Calculated properties

formula  system  functional  remark  result
amorphous indium-gallium oxide (1:2 In:Ga)  O atom (bonded to 1 In and 3 Ga; 3.73 Å from the defect) at an O vacancy (charge 0; the missing O was bonded to 3 In and 1 Ga; nearest metals Ga at 1.8 Å, In at 2.0 Å, In at 2.0 Å, In at 2.8 Å and In at 3.6 Å)  r2SCAN  not checked against measurements; a learned potential made the glass; with the core hole its sign may differ  initial-state oxygen 1s core-electron binding energy minus its mean value in the film without defects 0.06 eV; initial-state chemical shift of the O 1s XPS binding energy from the same atom's defect-free value -0.05 eV
Mo(CO)6* → Mo(CO)5* + CO* on tetragonal MoSi2(112) (Si-terminated) with 19.4 Mo/nm² preadsorbed  1.65 nm² cell  harmonic transition-state theory on RPBE//rev-vdW-DF2  an adsorbed state may be short-lived; only an estimate, as no saddle converged; may be too fast, as any rise to the separated fragments isn't counted  base-10 logarithm of the forward reaction rate constant in s⁻¹ at 200 °C 11.1; base-10 logarithm of the forward reaction rate constant in s⁻¹ at 300 °C 11.3; base-10 logarithm of the forward reaction rate constant in s⁻¹ at 400 °C 11.4